{"compound": "orthorhombic B3PAsSb", "space_group": "#44", "method": "PBE", "calculated band-gap energy [eV]": 0.52}
{"compound": "VSeTe", "system": "sheet, +3% in-plane uniaxial strain perpendicular to the shortest lattice vector, other dimensions fixed", "method": "LDA", "calculated band-gap energy [eV]": 0.00}
{"compound": "trigonal RhPt2", "space_group": "#164", "system": "(0001) biaxial strain, ε = +0.75%", "method": "PBE", "calculated band-gap energy [eV]": 0.00}
{"compound": "cubic strontium titanate", "method": "GW (G₀W₀@PBE)", "calculated band-gap energy [eV]": 3.42, "experiment": "band gap = 3.2 eV (298 K)"}
{"compound": "monoclinic Pb2Bi2Te5", "space_group": "#8", "method": "GW (G₀W₀@PBE)", "remark": "doubtful: the step to a band edge, which was taken from another method's bands, may not hold here", "calculated band-gap energy [eV]": 0.45}
{"compound": "tetragonal Al4Sb3Bi", "space_group": "#115", "system": "at the lattice parameters of Ga4Sb3Bi", "method": "PBE0", "calculated band-gap energy [eV]": 2.14}
{"compound": "rhombohedral ordered ZrCoP0.5Sb0.5", "space_group": "#160", "system": "at 1.5 GPa", "method": "mBJ", "calculated band-gap energy [eV]": 1.07}
{"compound": "beta-Ga2O3", "space_group": "C2/m", "system": "+2% uniaxial strain along [010], other dimensions held", "method": "HSE06@PBE", "calculated band-gap energy [eV]": 3.45, "experiment": "unstrained Ga2O3 (C2/m): band gap = 4.8 eV (approximate)"}
{"compound": "monoclinic AuB3O6", "space_group": "#5", "system": "at the lattice parameters of LaB3O6", "method": "HSE06", "calculated band-gap energy [eV]": 0.00}
{"compound": "monoclinic ZrSnS4", "space_group": "#12", "method": "vdW-DF-cx", "calculated band-gap energy [eV]": 0.00}
{"compound": "hexagonal ordered CaS0.5Se0.5", "space_group": "#187", "method": "PBE", "calculated band-gap energy [eV]": 2.62}
{"compound": "monoclinic ordered Si2.5Ge0.5N4", "space_group": "#9", "method": "HSE06@PBE", "calculated band-gap energy [eV]": 5.81}
{"compound": "monoclinic ordered Sn0.5Si0.5O2", "space_group": "#4", "method": "HSE06@PBE", "calculated band-gap energy [eV]": 4.35}
{"compound": "rhombohedral CuAlTi2O6", "space_group": "#146", "system": "(0001) biaxial strain, ε = +1.2%", "method": "WC", "calculated band-gap energy [eV]": 1.10}
{"compound": "diamond cubic silicon", "method": "HSE06", "calculated band-gap energy [eV]": 1.21, "experiment": "band gap = 1.12 eV (diamond structure)"}
{"compound": "Li3AgAuCl5", "space_group": "Imm2", "method": "HSE06", "calculated band-gap energy [eV]": 2.14}